First-principles data

formula & symmetry & method & result \\
\hline
Cu$_2$SiTe$_3$ & No. 36 & DFT-HSE06 & computed direct band gap 1.36 eV \\
Na4Pd2TeSe2S & Cm & DFT-HSE06 & computed electronic band gap 1.51 eV \\